r²SCAN shifted to the HSE06 gap gives monoclinic BiO₄Rb₂Y (P2/m) a static refractive index n(0) of 2.06, a high-frequency dielectric constant of 4.23, a RI at 589 nm of 2.13, a Δn(λ → ∞) of 0.133, a birefringence (λ = 589 nm) of 0.142 and a Vd of 20.

r²SCAN+rVV10 gives CsYMnTe3 (Cmcm) a per-atom electron population of the occupied Cs(5p) states of 6.0, a Cs 5p-band center vs. VBM (occupied states) of -8.32 eV, a per-atom electron population of the occupied Y(4d) states of 1.9, a per-atom electron population of the occupied Mn(3d) states of 5.4, a Mn 3d-band center vs. VBM (occupied states) of -2.85 eV and a per-atom electron population of the occupied Te(5s) states of 1.8.

r2SCAN gives Ti13Se24 (P-1) a distance between the nearest titanium and selenium atoms of 2.49 Å.

r2SCAN predicts that TiPtCuAl (F-43m) has a theoretical Eg (with SOC) of 0.00 eV.

r2SCAN predicts that hexagonal InLa₃ (P6₃/mmc) has a La 5d projected DOS at the Fermi level (states/eV per La atom) of 1.13, a La 4f projected DOS at the Fermi level (states/eV per La atom) of 0.13, an In 5s projected DOS at the Fermi level (states/eV per In atom) of 0.029 and an In 5p projected DOS at the Fermi level (states/eV per In atom) of 0.27.

r2SCAN gives La2Ni4AgP3 (P-4m2) a colour parameter L* of 73, a CIE a* of 0.00, a b* value of 0.00 and a metric chroma C*ab of 0.00.

r2SCAN gives MgPd3Au2 (P-62m) a volume-normalised absorption cross-section of a small spherical particle in water over 400–700 nm of 18 μm²/μm³ and a volume-normalised absorption cross-section of a small spherical particle in water over 700–1350 nm of 5.8 μm²/μm³.

r2SCAN gives tetragonal CrFeMn₂ (P4/mmm) a Fermi-level density of states of 0.48 per eV per atom.

r2SCAN predicts that Mg2Ru5AlP2 (P4/mbm) has a theoretical energy gap of 0.00 eV.

r2SCAN gives orthorhombic AuBaSi₃Sr (Fmmm) a Fermi-level density of states of 0.16 per eV per atom.

r2SCAN gives triclinic CuF₈K₂Pb (P1̄) an E_f of -2.37 eV/atom.

r2SCAN gives YMg2Rh3 (P-3m1) an E_f of -0.63 eV/atom.

r2SCAN predicts that YMn9Fe3 (C2/m) has an E_f of 0.04 eV/atom.

r2SCAN predicts that triclinic CuIn₂S₃Se (P1) has a centroid of the occupied Se 4p PDOS (EF = 0) of -2.41 eV, a per-atom electron population of the occupied S(3p) states of 4.7 and a centroid of the occupied S 3p PDOS (EF = 0) of -2.62 eV.

r²SCAN+rVV10 gives triclinic AgAlBr₃Cl (P1) an electron effective mass along a direction 17° from [11̄0] of 0.37 m0, a me* at 15° from the ab-plane normal of 0.39 m0 and an electron effective mass along a direction 11° from [110] of 0.40 m0.

r²SCAN+rVV10 predicts that trigonal AsCsHTl (P3m1) has an E_f of -0.27 eV/atom.

r²SCAN+rVV10 gives tetragonal Bi₁₀Sr₁₁ (I4/mmm) a magnetization M of 0.04 μ_B/atom.

r²SCAN+rVV10 gives monoclinic Ba₂Bi₄In₂Sn (C2/m) a colour parameter L* of 79, a CIE a* of -1, a b* value of 3 and a metric chroma C*ab of 3.

r²SCAN+rVV10 gives rhombohedral BiSn₃Te₄Y₈ (R3̄m) an unscreened Drude plasma energy of 2.73 eV, an energy of the lowest-lying plasmon of 15.00 eV, a total solar absorptance of an opaque surface of 61 %, a luminous transmittance of a 10 nm thick film of 37 %, a width of the photon-energy range with hyperbolic dispersion of 0.00 eV and a mean imaginary part of the interband dielectric function from 800 to 2500 nm of 8.3.

r²SCAN+rVV10 predicts that monoclinic F₆Sn₂Zn (C2/m) has an atomic volume of 14.3 Å³ per atom.

r2SCAN predicts that monoclinic C₂CeLiN₄ (P2₁/m) has a ⟨V_Bader⟩(Li) of 3.2 Å3, a ⟨V_Bader⟩(Ce) of 18.2 Å3, a ⟨V_Bader⟩(C) of 6.5 Å3 and a ⟨V_Bader⟩(N) of 16.4 Å3.

r²SCAN+U gives trigonal BiCoO₆Pt (P3̄1c) a Bi 6s projected DOS at the Fermi level (states/eV per Bi atom) of 0.038, a Bi 6p projected DOS at the Fermi level (states/eV per Bi atom) of 0.012, a Co 3d projected DOS at the Fermi level (states/eV per Co atom) of 0.22, a Pt 5d projected DOS at the Fermi level (states/eV per Pt atom) of 0.73 and an O 2p projected DOS at the Fermi level (states/eV per O atom) of 0.29.

r2SCAN gives MgPd3Zn2 (P4/mmm) a distance between the nearest palladium and zinc atoms of 2.62 Å and a distance between the nearest magnesium and palladium atoms of 2.76 Å.

r²SCAN+rVV10 gives orthorhombic BaBi₃Zn (Pmn2₁) a distance between the nearest zinc and bismuth atoms of 2.74 Å and a distance between the nearest barium and bismuth atoms of 3.40 Å.